Q: What does r²SCAN give for Sr2NiIrIn4 (Amm2, No. 38)?
A: The field gradient Vzz (Ir) is 15.3 ×10²¹ V/m² and the field gradient's asymmetry (Ir) is 0.01.

Task: estimate the r2SCAN shifted to the HSE06 gap result for Na6PtAs2 (R-3m, No. 166).
Answer: direct absorption at 589 nm 20 per μm

Task: estimate the r2SCAN+U+rVV10 result for PbHgMnCl6 (P-31c, No. 163).
Answer: field gradient Vzz (Hg) 2.48 ×10²¹ V/m², field gradient's asymmetry (Hg) 0.00, quadrupole coupling size (Hg) 23.2 MHz and highest NQR line (Hg) 11.6 MHz

Q: What does r²SCAN give for Cu2AuGaSe4 (I-42m)?
A: The field gradient Vzz (Au) is 4.07 ×10²¹ V/m² and the field gradient's asymmetry (Au) is 0.00.

Task: estimate the r2SCAN+SOC result for TaVSe3 (C2/m, No. 12).
Answer: orbital moments (spins along [0.26 1 −0.48], Ta) -0.015 μB, orbital moments (spins along [0.26 1 −0.48], V) -0.010 μB, orbital moments (spins along [1 −0.54 0.93], Ta) -0.007 μB and orbital moments (spins along [1 −0.54 0.93], V) -0.003 μB

Task: estimate the r2SCAN+SOC result for Co7Ni2Ir (C2/m, No. 12).
Answer: magnetic anisotropy constant 1.48 MJ/m³, magnetic anisotropy energy 0.12 meV per magnetic atom, magnetic anisotropy field 2.3 T, magnetic hardness parameter 0.86 and bound on the energy product 504 kJ/m³

Task: estimate the r2SCAN+SOC result for MoFe2Ni (I-4m2, No. 119).
Answer: orbital moments (spins along c, Mo) 0.018 μB and orbital moments (spins along a, Mo) 0.003 μB

Task: estimate the G0W0 and the Bethe-Salpeter equation, for the lowest exciton, which may be dark or indirect result for CsCu2I3 (Cmcm, No. 63) (cell and ions relaxed in r2SCAN+rVV10).
Answer: calculated optical gap 3.47 eV